{"formula": "hydroxylated hexagonal La2O3(0001) (10.0 OH/nm²)", "case": "Si atom (in SiH2; bonded to 2 H, and to 2 O of the surface) of reacted SiH2Cl2 (split into SiH2 (on O) and 2 × Cl (on La)), coverage 0.83 × 10¹⁴ cm⁻²", "xc": "r2SCAN on r2SCAN+rVV10 geometries", "remark": "one of several forms of this termination; the surface is metastable, as it has a lower form; other products may be lower; a little less sure, as it converged slowly", "Bader charge of Si with the core hole (hole charge included) [e]": 2.54, "gain in QTAIM electron population of the adsorbate due to the core hole (exaggerates the charge transfer)": 0.40}
{"formula": "hafnon (hafnium(IV) silicate)", "case": "Bi substitutional on Hf (Bi_{Hf}), charge +1, atom: Si with 4 O at 1.61 to 1.64 Å, 3.0 Å from the defect", "xc": "DFT-r2SCAN", "ground-state q_Bader(Si) [e]": 3.18, "defect-induced change in the Bader charge on silicon [e]": -0.01}
{"formula": "gallium(III) antimonide", "case": "Si substitutional on Sb next to a missing Sb atom (Si_{Sb}–V_{Sb}), charge +2, atom: Si with 4 Ga at 2.39 to 2.46 Å, part of the defect", "xc": "DFT-r2SCAN", "ground-state q_Bader(Si) [e]": -0.10}
{"formula": "zinc-blende Si0.5Ge0.5", "sg": "F-43m", "case": "Au substitutional on Si (Au_{Si}), an ordered alloy, charge -1, atom: Si with 4 Ge at 2.35 to 2.40 Å, 4.0 Å from the defect", "xc": "DFT-r2SCAN", "remark": "the ground state's spin is unsure", "ground-state q_Bader(Si) [e]": 0.40, "defect-induced change in the Bader charge on silicon [e]": 0.05}